Computed values

With rev-vdW-DF2, we obtain for the band of the antisymmetric C-H stretch of CH3 bonded to N (the lower in wavenumber of 2 such; 4 modes per cell) at the reacting site before the step O-H* + O-Hf(C5H5)(NMe2)2* → (O)2Hf(C5H5)(NMe2)* + HNMe2 (earlier: HfCp(NMe2)3 binds at O-H and loses NMe2 as HNMe2) on OH-terminated amorphous SiO₂ (4.1 OH nm⁻²) (1.5 nm² cell) (remark: one small patch, and a learned potential made the glass) a mean length of the stretching bonds of 1.108 Å.
Calculations on the band of the Si-H stretch of SiH bonded to three Si (3 modes per cell) at the reacting site before the step Si-H* + Si(nPr)Cl3 → Si-Si(nPr)Cl2* + HCl on dimerized Si(100) slab (2×1 reconstruction, one terminal H per dimer atom) (1.2 nm² cell) with r2SCAN+rVV10 yield a mean length of the stretching bonds of 1.493 Å and a Cartesian force constant between the bond's two atoms (along the bond) of 16.1 eV/Å².
Calculations on the band of the Si-Cl stretch of Cl bonded to Si (mixed with the torsion of NH2 bonded to Si; skeletal bend at Si bonded to two C, Cl and N; one mode per cell) at the reacting site after the step N-H* + SiMe3Cl → N-SiMe2Cl* + CH4 on β-Si₃N₄(0001) with surface densities of 6.0 nm⁻² for NH₂ and 6.0 nm⁻² for NH (1.5 nm² cell) with rev-vdW-DF2 (remark: the product may have lower forms) yield a mean length of the stretching bonds of 2.122 Å.
With GGA-PBEsol, we obtain for the band of the O-H stretch of hydrogen-bonded OH bonded to two Al (the 2nd highest in wavenumber of 3 such; 3 modes per cell) at the reacting site after the step O-H* + MoF6 → O-MoF5* + HF on hydroxylated α-Al₂O₃(0001) surface with 15.3 bridging OH groups per nm² (1.4 nm² cell) (remark: the product may have lower forms) a mean length of the stretching bonds of 0.975 Å.